Simulation summary

[DFT (r2SCAN)] orthorhombic CaHg (Cmcm) (remark: without LO-TO splitting): highest-frequency Γ mode without LO–TO splitting = 166 cm⁻¹
[rVV10] C (R-3m), +2.4% shear strain between [1-100] and [0001] (remark: doubtful: the k-mesh, or the interpolation on it, may be too coarse; without LO-TO splitting): highest-frequency Γ mode without LO–TO splitting = 1564 cm⁻¹ [experiment: unstrained C (diamond, Fd-3m): highest zone-centre phonon = 1332 cm⁻¹ (single crystal, T2g, Raman)]
[DFT (r2SCAN)] tetragonal AgAs₂Ga₃Se₂ (P4̄m2), +2.4% biaxial strain in the (110) plane (remark: without LO-TO splitting): highest-frequency Γ mode without LO–TO splitting = 274 cm⁻¹
[HSE06+D3(BJ)] tetragonal Hf₃Te₂ (I4/mmm) (remark: without LO-TO splitting): highest-frequency Γ mode without LO–TO splitting = 180 cm⁻¹